First-principles data

Within r²SCAN, monoclinic Mg₆SeSTe₄ (Cm, #8) is found to have a hole conductivity effective mass (directional harmonic mean) of 0.359 m0 and a ΔH_mix relative to Mg₃SeTe₂ (C2/m) and Mg₃STe₂ (C2/m) of 0.957 meV/atom.
Within PBE+D3, a sheet of 2H-SnS2 (P-3m1) (5 layers) is found to have a hole conductivity effective mass (directional harmonic mean) of 1.729 m0.